formula & symmetry & system & method & remark & result \\
\hline
La-for-Al substitution in the TiN(001)/a-Al2O3/TiN(001) stack & - & N = 8.6×10¹³ cm⁻², a-Al2O3 site coordinated to 4 O, 8.5 Å from the electrode's outermost plane at interface 1 & r2SCAN meta-GGA & one site in one model; includes another atom's leaving its site; includes a wider rearrangement of the stack; not checked against measurements & formation energy at the electrode's Fermi level (against double hcp La and fcc Al) -0.30 eV \\
C & Fd-3m & Ge on C's site next to O on C's site, in its lowest form at each charge & HSE06 hybrid DFT & - & Fermi level above EV at which the stable charge state changes between +1 and 0, for a hydrostatic volume change of -1.5% 2.027 eV; Fermi level above EV at which the stable charge state changes between +1 and 0, for a hydrostatic volume change of +1.5% 2.071 eV; ε(+1/0) − E_VBM at -2% (001) biaxial strain, lowest-energy orientation 1.477 eV; ε(+1/0) − E_VBM at +2% (001) biaxial strain, lowest-energy orientation 1.679 eV; CTL (+1/0) from the valence band edge at -1% strain, [110] uniaxial loading, most favourable orientation 1.814 eV; CTL (+1/0) from the valence band edge at +1% strain, [110] uniaxial loading, most favourable orientation 1.950 eV \\
Al3Ti & I4/mmm, no. 139 & cleavage along the (110) plane, D022 structure, cut between atomic planes 1.35 Å apart, with Al outermost on one side and Ti and Al on the other & r2SCAN meta-GGA & r2SCAN probably overstates the clean faces' magnetism & unrelaxed E_sep (opening δ = 1.4 Å) 2.882 J m-2; unrelaxed E_sep (opening δ = 1.9 Å) 3.476 J m-2; unrelaxed E_sep (opening δ = 2.6 Å) 3.805 J m-2; unrelaxed E_sep (opening δ = 3.6 Å) 3.954 J m-2; rigid separation energy in the large-separation limit 4.016 J m-2 \\
Langmuir–Hinshelwood step H2* + Cl* → HCl* + H* on Al/Rh-terminated RhAl(110) & - & - & harmonic transition-state theory on r2SCAN+rVV10//rev-vdW-DF2 & the same calculation in rev-vdW-DF2 missed its lab check on barriers & log10 of the forward rate constant in site⁻¹ s⁻¹ at 200 °C and unit coverages -2.3; log10 of the forward rate constant in site⁻¹ s⁻¹ at 300 °C and unit coverages 0.4; log10 of the forward rate constant in site⁻¹ s⁻¹ at 400 °C and unit coverages 2.3; log10 of the reverse rate constant in s⁻¹ at 300 °C, per site at unit coverages 10.1 \\
Co(CO)3(NO) on clean C54-TiSi2(001) & - & coverage 0.64 per nm², reacted: split into CoC3O3 (on Si and Ti), N (on Si and Ti) and O (on Si and Ti), 1 Co-N and 1 N-O bonds opened & rev-vdW-DF2 & not checked against measurements; the thin slab distorts; the surface is metastable, as it has a lower form; other products may be lower & reactive adsorption energy relative to the gas-phase molecule (negative = exothermic) -7.49 eV \\
polar orthorhombic (Pca21) Hf0.5Zr0.5O2 with Be on 3.12% of the cation sites and compensating vacancies on 1.56% of the O sites & - & (001) film at +2% biaxial strain, one quasi-random Zr16Hf15BeO63 cell & r2SCAN+rVV10 & - & average Z*_Born(Be) 1.93 e; average Z*_Born(Hf) 5.21 e; average Z*_Born(Zr) 5.28 e; average Z*_Born(O) -2.61 e \\
dissociation step [CoF2(H2O)4]⁺ = [CoF2(OH)(H2O)3] + H⁺ (aqueous) & - & - & LC-ωPBE-D3(BJ)/SMD//B3LYP-D4 with no outer waters and a literature proton hydration energy & the same calculation in ωB97M-V/SMD missed its lab check; the method's mean absolute error on like measurements is 4.1 log units; a closed shell was kept, though an open one is lower & acidity constant pK_a at 25 °C 3.8 \\
Rh & Fm-3m & in tension along [100], other stresses relaxed & RPBE & - & true tensile stress at 1% strain 2.86 GPa; true tensile stress at 2.5% strain 6.99 GPa; true tensile stress at 5% strain 13.3 GPa; true tensile stress at 7.5% strain 18.8 GPa; true tensile stress at 10% strain 23.3 GPa \\
silanol-terminated α-cristobalite SiO2(101) (4.9 single silanols/nm²) with 4.9 OH/nm² replaced by F & - & reaction OH(surface) + HF(g) → F(surface) + H2O(g), cell area 1.63 nm² & rev-vdW-DF2//r2SCAN+rVV10 & not checked against measurements & mean energy of reaction for building up this coverage from zero -0.31 eV; incremental reaction energy, averaged from 3.7 per nm² up to this coverage -0.29 eV \\
clean (010) face of orthorhombic NiSi (Pnma, shortest axis b) & - & surface Ni atom (bonded to 5 Si, and to As of the adsorbate; 0.1 Å below the adsorbate-free surface's top heavy atom) beside reacted AsH3 (split into AsH (on Ni and Si) and 2 × H (on Si)), surface concentration Γ = 0.89 nm⁻² & r2SCAN+rVV10 & the thin slab distorts; the surface is metastable, as it has a lower form; other products may be lower & shortest Ni-Si bond distance 2.29 Å; longest Ni–Si bond 2.65 Å; Ni–As(ads) bond length 2.46 Å \\
amorphous In-Ga-Zn-O (In:Ga:Zn = 2:2:1) & - & O atom (bonded to 1 In and 2 Zn at 1.90 to 2.09 Å), defect-free, melt-quenched sample 7 & r2SCAN with semicore states & such values missed their lab check; a learned potential made the glass & oxygen-17 quadrupolar coupling C_Q 5.22 MHz \\
gas-phase dissociation CH3CF2 → CH2=CF2 + H & - & parent molecule: 1,1-difluoroethyl radical & CCSD(T)//ωB97X-D3(BJ) & not checked against measurements & BDE at 0 K 1.66 eV \\
Al(N(CH3)2)2Cp adsorbed on Al-terminated Al3Ta(110) & - & - & optB88-vdW//rev-vdW-DF2 & the same calculation in rev-vdW-DF2 missed its lab check on binding energies & adsorption free energy in the harmonic approximation at 200 °C and 10 Pa -1.36 eV; adsorption free energy in the harmonic approximation at 300 °C and 10 Pa -1.01 eV; adsorption free energy in the harmonic approximation at 400 °C and 10 Pa -0.67 eV \\
isolated neutral Ge–In atom pair & - & interaction energy as a fraction of the bare internuclear repulsion, lowest state identified & scalar-relativistic r2SCAN & not checked against measurements & screening function χ at an internuclear separation of 0.8 Å 0.0162; screening function χ at an internuclear separation of 0.9 Å 0.0113; screening function χ at an internuclear separation of 1 Å 0.00776; screening function χ at an internuclear separation of 1.1 Å 0.00530; screening function χ at an internuclear separation of 1.2 Å 0.00364; screening function χ at an internuclear separation of 1.3 Å 0.00251 \\
surface-chlorinated monoclinic HfO2(-111) (Cl coverage: 9.2 atoms/nm²) & - & ligand transfer Cl* + BBr3 → Br* + BClBr2, which hands Br to a top Hf atom (originally bonded to 4 O and 3 Cl), cell area 1.31 nm² & ωB97M-V//r2SCAN+rVV10 & not checked against measurements; a far lower form of the product probably exists; includes the strain of a crowded layer & reaction energy ΔE = E(separated products) − E(separated reactants) -0.07 eV; reaction energy from the separated reactants to the adsorbed products, before desorption -0.43 eV; E_des of the gaseous product 0.36 eV \\
near-interface Si dangling bond with three C back-bonds at SiO2/4H-SiC(11-20) & - & depth 0.8 Å in 4H-SiC, interface 1 & HSE06 hybrid DFT & one site in one model; shallow levels aren't counted & equilibrium defect charge at EF − EV = 0, referenced to the 4H-SiC valence band 1 e; defect charge state with the Fermi level at the conduction band edge of 4H-SiC -1 e \\